Crystal & Symmetry & System & Theory & Lowest optical phonon at the zone centre (negative if imaginary) [cm⁻¹] \\
\hline
Ti$_{2}$N$_{2}$O & Cmc2$_{1}$ & - & SevenNet-0 (machine-learned potential) & 121.5 \\
HZO & P$\bar{4}$m2 & under biaxial strain of +1% in the (001) plane & SevenNet-0+D3(BJ) (machine-learned potential) & 38.09 \\
Ti$_{2}$CO$_{2}$ & I$\bar{4}$m2 & pressure: 2 GPa & MACE-MPA-0 (machine-learned potential) & 143.9 \\
TiHf3C3N & R3m & - & SevenNet-0 (machine-learned potential) & 75.40 \\
silver bismuth sulfide & R$\bar{3}$m & under uniaxial strain of +3.6% in the [11$\bar{2}$0] direction & PBEsol & 59.16 \\
Pt2Si & I4/mmm & +2.4% uniaxial strain along [100] & PBEsol & 140.3 \\
indium monosulfide & R3m & - & LDA & 46.99 \\
beryllium chloride & Ibam & in the BeBr$_{2}$ lattice & rev-vdW-DF2 & 44.00 \\